{"formula": "ZnAl4HfN6", "sg": "Cm, monoclinic", "xc": "PBEsol", "static dielectric constant ε0": 10.3}
{"formula": "ZrTiSnSiO8", "sg": "I-4m2", "xc": "PBE", "static dielectric constant ε0": 54.3}
{"formula": "ordered InCl0.5I0.5", "sg": "C2/m, monoclinic", "xc": "PBEsol", "remark": "doubtful", "static dielectric constant ε0": 40.3}
{"formula": "ferroelectric LiTaO3", "sg": "R3c", "xc": "PBEsol", "static dielectric constant ε0": 40.4, "observed": "static permittivity = 47 (LiNbO3 type, single crystal)"}
{"formula": "AlInN2", "sg": "R3m", "xc": "PBEsol", "remark": "doubtful", "static dielectric constant ε0": 11.1}
{"formula": "Li3PSe4", "sg": "I-42m, tetragonal", "xc": "r2SCAN", "static dielectric constant ε0": 7.3}
{"formula": "CsKBr2", "sg": "R-3m", "xc": "PBE", "static dielectric constant ε0": 6.0}
{"formula": "HfGeZrTiO8", "sg": "P2, monoclinic", "xc": "PBEsol", "static dielectric constant ε0": 17.3}
{"formula": "B6As", "sg": "R-3m", "xc": "PBEsol", "static dielectric constant ε0": 8.2}
{"formula": "Na3LiH8N4", "sg": "C2, monoclinic", "xc": "PBEsol", "static dielectric constant ε0": 6.5}
{"formula": "In2Al2P3As", "sg": "Pmm2, orthorhombic", "xc": "PBE", "remark": "doubtful", "static dielectric constant ε0": 12.7}
{"formula": "Sc2AlN3", "sg": "C2/m, monoclinic", "xc": "PBE", "static dielectric constant ε0": 45.4}